Calculated properties

According to LDA, BaSrAu2Sn (C2) (remark: doubtful: it includes the strain energy of another functional's geometry) has an energy of mixing from Ba2Au2Sn and Sr2Au2Sn in the Immm structure of 9.979 meV/atom.